Computed values

| Compound | Space group | System | Theory | Result |
|---|---|---|---|---|
| monoclinic Ru$_5$Nb$_2$Ti$_3$ | P2/m, no. 10 | (110) facet, 11.2 Å film | r²SCAN | average nearest-neighbor distance ⟨d$_{NN}$⟩ 2.555 Å; slab thickness d between the centres of the outermost atoms 10.37 Å; min. internuclear distance 2.433 Å |
| CoMn$_3$ | - | film, in (0001) orientation,, about 8 Å thick, with Ir for the outermost Co | PBEsol | average nearest-neighbor distance ⟨d$_{NN}$⟩ 2.324 Å; out-of-plane distance between the outermost atoms 6.115 Å; nearest-neighbour separation between a substitutional atom and the host film 2.461 Å |
| monoclinic In$_2$Ag$_2$Au$_7$ | C2/m, no. 12 | (110) facet, 6.2 Å film | r²SCAN | average nearest-neighbor distance ⟨d$_{NN}$⟩ 2.712 Å; slab thickness d between the centres of the outermost atoms 4.423 Å; min. internuclear distance 2.625 Å |
| tetragonal Al$_2$Ta$_2$Hf | P4/mbm, no. 127 | (100) facet, 10.7 Å film | r²SCAN | average nearest-neighbor distance ⟨d$_{NN}$⟩ 2.650 Å; slab thickness d between the centres of the outermost atoms 9.266 Å; min. internuclear distance 2.536 Å |
| hexagonal Ga$_4$MgSr | P$\bar{6}$m2, no. 187 | (11$\bar{2}$0) facet, 6.6 Å film | r²SCAN | average nearest-neighbor distance ⟨d$_{NN}$⟩ 2.744 Å; slab thickness d between the centres of the outermost atoms 4.681 Å; min. internuclear distance 2.573 Å |
| hexagonal Ir$_3$RuLa$_2$ | P6$_3$/mmc, no. 194 | (10$\bar{1}$0) facet, 4.7 Å film | r²SCAN | average nearest-neighbor distance ⟨d$_{NN}$⟩ 2.760 Å; slab thickness d between the centres of the outermost atoms 3.466 Å; min. internuclear distance 2.554 Å |
| In2SSeTe | Cm | sheet, 3-layer stack | rVV10 | average nearest-neighbor distance ⟨d$_{NN}$⟩ 2.723 Å; out-of-plane distance between the outermost atoms 26.06 Å; average layer-to-layer distance 9.700 Å |
| trigonal Ni$_2$LaMgP$_2$ | P$\bar{3}$m1, no. 164 | (11$\bar{2}$0) facet, 5.9 Å film | r²SCAN | average nearest-neighbor distance ⟨d$_{NN}$⟩ 2.430 Å; slab thickness d between the centres of the outermost atoms 4.643 Å; min. internuclear distance 2.251 Å |
| TiSiO4 | P-421m | (100) surface, 10.9 Å film | HSE06 | average nearest-neighbor distance ⟨d$_{NN}$⟩ 1.766 Å; slab thickness d between the centres of the outermost atoms 10.57 Å; min. internuclear distance 1.698 Å |
| tetragonal PdCo$_4$Sc$_5$ | P4/mmm, no. 123 | (110) facet, 8.7 Å film | r²SCAN | average nearest-neighbor distance ⟨d$_{NN}$⟩ 2.605 Å; slab thickness d between the centres of the outermost atoms 6.874 Å; min. internuclear distance 2.469 Å |
| monoclinic Cu$_4$Y$_3$Si$_2$ | C2/m, no. 12 | (001) facet, 23.0 Å film | r²SCAN | average nearest-neighbor distance ⟨d$_{NN}$⟩ 2.554 Å; slab thickness d between the centres of the outermost atoms 20.45 Å; min. internuclear distance 2.316 Å |
| LaYNi4Sn2 | P-6m2 | (11-20) surface, 6.5 Å film | r²SCAN | average nearest-neighbor distance ⟨d$_{NN}$⟩ 2.611 Å; slab thickness d between the centres of the outermost atoms 4.472 Å; min. internuclear distance 2.502 Å |